Calculations on a B atom (bonded to 3 Cl, and to O of the surface) of intact adsorbed BCl3 on clean monoclinic HfO2(-111) surface (surface coverage 0.76 nm⁻²) with r2SCAN+rVV10 yield a B-Cl bond length (min) of 1.80 Å, a maximum bond distance r_max(B–Cl) of 2.02 Å, a r(B_ads–O_surf) of 1.37 Å and a perpendicular height above the outermost heavy atom of the adsorbate-free substrate of 1.3 Å.
Calculations on a B atom (bonded to 3 Cl, and to N of the surface) of intact adsorbed BCl3 on β-Si3N4(0001) surface with 6.0 NH2 and 6.0 NH groups per nm² (surface coverage 0.67 nm⁻²) with r2SCAN+rVV10 yield a B-Cl bond length (min) of 1.85 Å, a maximum bond distance r_max(B–Cl) of 1.86 Å, a r(B_ads–N_surf) of 1.57 Å and a perpendicular height above the outermost heavy atom of the adsorbate-free substrate of 1.5 Å.
With r2SCAN+rVV10, we obtain for a B atom (in BCl2; bonded to 2 Cl, and to 3 Ru of the surface) of reacted BCl3 (split into BCl2 (on Ru) and Cl (on Ru)) on Ru(0001) (clean surface) (surface coverage 0.99 nm⁻²) (remark: other products may be lower) a B-Cl bond length (min) of 1.88 Å, a maximum bond distance r_max(B–Cl) of 1.89 Å, a smallest r(B–Ru) to a substrate atom of 2.07 Å, a longest B–Ru bond length to the surface of 2.31 Å and a perpendicular height above the outermost heavy atom of the adsorbate-free substrate of 1.6 Å.
Calculations on a B atom (bonded to 3 Cl, and to O of the surface) of intact adsorbed BCl3 on a-InGaZnO4 with OH coverage of 6.9 nm⁻² (surface coverage 0.86 nm⁻²) with r2SCAN+rVV10 (remark: one small patch, and a learned potential made the glass; the surface is metastable, as it has a lower form; a bond of the surface opens) yield a B-Cl bond length (min) of 1.82 Å, a maximum bond distance r_max(B–Cl) of 2.01 Å, a r(B_ads–O_surf) of 1.37 Å and a perpendicular height above the outermost heavy atom of the adsorbate-free substrate of -0.4 Å.
With r2SCAN+rVV10, we obtain for a B atom (in BCl2; bonded to 2 Cl, and to 2 Ru of the surface) of reacted BCl3 (split into BCl2 (on Ru) and Cl (on Al and Ru)) on clean (110) surface of RuAl (surface coverage 1.00 nm⁻²) (remark: other products may be lower) a B-Cl bond length (min) of 1.86 Å, a maximum bond distance r_max(B–Cl) of 1.87 Å, a r(B_ads–Ru_surf) of 2.09 Å and a perpendicular height above the outermost heavy atom of the adsorbate-free substrate of 1.6 Å.
With r2SCAN+rVV10, we obtain for a B atom (bonded to 3 Cl, and to O of the surface) of intact adsorbed BCl3 on Si(100)-(2×1) with every dimer capped by one OH and one H, the OH groups aligned on one side of the row (surface coverage 0.85 nm⁻²) (remark: at best metastable, as a reacted form is lower) a B-Cl bond length (min) of 1.81 Å, a maximum bond distance r_max(B–Cl) of 1.86 Å, a r(B_ads–O_surf) of 1.52 Å and a perpendicular height above the outermost heavy atom of the adsorbate-free substrate of 1.1 Å.